Simulation summary

| Crystal | System | Functional | Remark | Core-level Ga 2p3/2 binding energy (from the vacuum level of the adsorbate-free surface, calibrated to one measured line) [eV] |
|---|---|---|---|---|
| hydroxylated β-Ga2O3(010) at a terminal OH coverage of 5.8 nm⁻² and a bridging OH coverage of 5.8 nm⁻² | surface Ga atom (bonded to 5 O, and to O of the adsorbate; 1.8 Å below the adsorbate-free surface's top heavy atom) beside the adsorbed product of the step O-GaMe2* + O3 → O-GaMe(OOOMe)* (earlier: GaMe3 binds at O-H and loses Me as CH4), adsorbate coverage of 0.73 per nm² | HSE06 ΔSCF on r2SCAN+rVV10 geometries | its lab check passed, but had no case like this; its calibration, in a metal, may not carry over; the product may have lower forms | 1122.51 |